DFT results

When tetragonal MnPdCu2 (P4/mmm) is calculated with DFT (r2SCAN), the imaginary dielectric function ε2 (interband only) at 3 eV is 12 and the imaginary dielectric function ε2 (interband only) at 5 eV is 5.6. When rhombohedral Ra2BiNbO6 (R-3) is calculated with r2SCAN shifted to the HSE06 gap, the direct absorption onset at α = 1 μm⁻¹ is 3.47 eV, the calculated absorption edge offset above Eg is 0.12 eV, the direct absorption onset at α = 10 μm⁻¹ is 4.84 eV, the α at 589 nm (direct transitions only) is 0.00 per μm and the limiting efficiency of a 0.5-micrometre-thick solar cell based on the direct absorption spectrum is 1.5 %. We ran r2SCAN+U on FeIn2TeO8 (Cmmm) and found that its closest Fe–O contact distance is 1.83 Å, its closest Te–O contact distance is 1.90 Å and its closest In–O contact distance is 2.11 Å. When CaMgIrGe2 (I-4m2) is calculated with DFT (r2SCAN), the wavelength of the dip in reflectivity is 660 nm and the reflectivity at the dip wavelength is 40 %. We ran DFT (r2SCAN) on Ba2HoRuO6 (Fm-3m) and found that its closest Ru–O contact distance is 1.96 Å, its closest Ho–O contact distance is 2.21 Å and its closest Ba–O contact distance is 2.95 Å. When monoclinic CuMgMn3O8 (Cm) is calculated with r2SCAN+U, the magnetization M is 0.00 μ_B/atom. When monoclinic tristrontium tungstate (P21/c) is calculated with DFT (r2SCAN), the n-type DOS effective mass is 1.1 m₀, the effective DOS Nc (T = 300 K) is 3.1e+19 cm^-3, the gap to the next-higher conduction band is 0.00 eV, the effective mass of a hole (m*h) is 5.3 m₀, the valence band DOS mass is 12 m₀ and the effective density of states for holes at room temperature is 1e+21 cm^-3. We ran DFT (r2SCAN) on cubic Rb2NaTlF6 (Fm-3m) and found that its average QTAIM atomic volume of Rb is 25.6 Å^3, its average QTAIM atomic volume of Na is 7.6 Å^3, its average QTAIM atomic volume of Tl is 14.4 Å^3 and its average QTAIM atomic volume of F is 16.1 Å^3. When Y6Zn5Sn (Immm) is calculated with DFT (r2SCAN), the Y 4d PDOS at EF (states/eV/Y atom) is 1.30, the Zn 3d PDOS at EF (states/eV/Zn atom) is 0.021, the Sn 5s PDOS at EF (states/eV/Sn atom) is 0.023 and the Sn 5p PDOS at EF (states/eV/Sn atom) is 0.13. We ran DFT (r2SCAN) on Cs2KGaF6 (Fm-3m) and found that its distance to the convex hull is 0.0 meV atom⁻¹, its crystal binding energy relative to isolated atoms is 4.12 eV per atom and its mass per unit volume is 4.49 g/cm3. We ran DFT (r2SCAN) on hexagonal CaAu4Zn6 (P-6m2) and found that its Ca 3d PDOS at EF (states/eV/Ca atom) is 0.49, its Au 5d PDOS at EF (states/eV/Au atom) is 0.061 and its Zn 3d PDOS at EF (states/eV/Zn atom) is 0.006. We ran r2SCAN+rVV10 on trigonal GdGaI (P-3m1) and found that its magnitude of ms(Gd) with SOC is 7.09 μ_B.